Within HSE06@PBE, a (100) film of Al2O3 (about 12 Å thick) is found to have an electron affinity χ of 2.1 eV.
A neutral zirconium vacancy in a sheet of ZrS2 (36-atom cell) was studied in PBE, where its electron affinity χ equals 5.2 eV.
A sheet of GeSb2Se4 (R3m) (1 layer) was studied in HSE06 (remark: doubtful), where its electron affinity χ equals 5.5 eV.
A sheet of Li3AlGa2S6 (C2) (2 layers) was studied in LDA, where its electron affinity χ equals 4.7 eV.
The (001) facet of α-cristobalite GeO2 (5.4 Å film) was studied in HSE06@PBE, where its electron affinity χ equals 5.6 eV.
The (110) facet of Si (5.8 Å film, hydrogen-capped) was studied in HSE06, where its electron affinity χ equals 3.1 eV.
The (100) facet of ordered In0.2Ga0.8As (I-4) (4.6 Å film) was studied in PBEsol, where its electron affinity χ equals 4.3 eV.
Within r²SCAN, a sheet of PtMnS4 (P2/m) (1 layer) is found to have an electron affinity χ of 5.4 eV.